orthorhombic dibarium silicate(011) slab by r²SCAN → surface energy 0.84 J/m2
NiZr8As4Te8 in R3m by r²SCAN → ΔEf -1.13 eV atom⁻¹
ScMg2Rh3 in P-3m1 by r²SCAN → density ρ 7.28 g/cc, energy relative to the most stable decomposition products -7 meV/atom, atomization energy per atom 4.69 eV atom⁻¹, electronic density of states at the Fermi level N(EF) 0.40 per eV per atom
B1 strontium monoselenide(100) slab by r2SCAN+rVV10 → ionization energy 4.76 eV
MgZnGeSeBrCl3 in P3m1 by r²SCAN → net magnetization 0.00 μB/atom
BiGaF8 in C2/m by r2SCAN+rVV10 (remark: or more) → maximum eigenvalue of the hole effective-mass tensor 50 m_e
sulfurous anhydride (SO2) in Aea2 by r²SCAN → bulk elastic modulus 8 GPa
PaCo2Zn in Fm-3m by r²SCAN → V/N 15.5 A^3/atom
Na2Mg3Fe5O10 in P-1 by r2SCAN+U+rVV10 → ΔEf -2.04 eV atom⁻¹
KSiTe2 in P42/n by r2SCAN+rVV10 → ΔEf -0.57 eV atom⁻¹
monoclinic Cu2SiS3 in Cc by r2SCAN+rVV10 → bulk elastic modulus 93 GPa
D022 titanium trialuminide in I4/mmm by r²SCAN → density ρ 3.42 g/cc, energy relative to the most stable decomposition products 9 meV/atom, atomization energy per atom 4.30 eV atom⁻¹, electronic density of states at the Fermi level N(EF) 0.39 per eV per atom [measured: density = 3.371 g/cm³ (X-ray density)]
phenacite-type zinc orthogermanate, H_i defect by r2SCAN, against HSE06's band edges → formation energy of H_i⁺ at the VBM relative to H2 gas -2.21 eV
ScCuSn in F-43m by r²SCAN → density ρ 6.34 g/cc, energy relative to the most stable decomposition products -134 meV/atom, atomization energy per atom 4.33 eV atom⁻¹, electronic density of states at the Fermi level N(EF) 0.14 per eV per atom
Cd2(NH3)F4 in R-3m by HSE → calculated min. direct gap 5.22 eV, calculated Eg^SOC 4.53 eV
MgSi16As20 in C2/m by r2SCAN+rVV10 → density ρ 3.93 g/cc, energy relative to the most stable decomposition products 39 meV/atom, atomization energy per atom 3.89 eV atom⁻¹
Sc4Zr9S24 in C2/m by r2SCAN+rVV10 → density ρ 3.49 g/cc, energy relative to the most stable decomposition products 14 meV/atom, atomization energy per atom 5.80 eV atom⁻¹
K8Na2In2OS7 in P1 by r2SCAN+rVV10 → density ρ 2.52 g/cc, energy relative to the most stable decomposition products 31 meV/atom, atomization energy per atom 3.29 eV atom⁻¹
Ba3SrSn2RuO10 in P4/nmm, (001) surface by r²SCAN → workfunction 1.98 eV
SrLaMnAlO6 in P4/nmm by HSE → calculated bandgap 3.18 eV
LiMgAlP2 in P-4m2 by r²SCAN → net magnetization 0.00 μB/atom
Ni3Ga2Si4 in Immm by r²SCAN → ΔEf -0.38 eV atom⁻¹
YCu3P2 in P-3m1 by r²SCAN → V/N 14.9 A^3/atom
MgPt3Sn5(101) slab in Imm2 by GGA-PBEsol → surface energy 0.79 J/m2